Computed values

[DFT (r2SCAN)] Co1 P2 V1 in Pmc21, No. 26 (remark: With all its spins parallel, the crystal lies 3.1 meV per spin above this order in r2SCAN, which is far less than in the model. So its spins don't follow the model, and none of these values can be relied on): site-averaged V spin moment (incl. induced contributions) = 0.29 μ_B
[DFT (r2SCAN)] Au2 Ba1 Si2 in P4/nmm, No. 129: N(EF) with SOC = 0.46 per eV per atom
[DFT (r2SCAN)] Sc3 Zr2 in R-3m, No. 166: electronic DOS at the Fermi energy = 1.33 per eV per atom
[DFT (r2SCAN)] C4 Ta2 V3 in C2/m, No. 12: zz component of the Ta electric-field-gradient tensor in its principal axis system = -13.4 ×10²¹ V/m², ηQ(Ta) = 0.16, absolute value of eQV_zz/h at the tantalum nucleus = 1028 MHz, frequency of the uppermost Ta NQR line = 220 MHz